Computed values

crystal, case, method, remark, e²qQ/h (⁹¹Zr) [MHz], atomic spin population (Voronoi partitioning) [electrons]
m-O2Zr, "Cl_O, charge +2, spin 1/2, on the O site with 3 Zr at a mean 2.09 Å, about C1 symmetry, nucleus: Zr with 6 O at 2.03 to 2.20 Å and 1 Cl at 2.48 Å, 4.2 Å from the atom with the most spin", r2SCAN on HSE06 geometries, this charge is never the stable one, -29.6, -0.001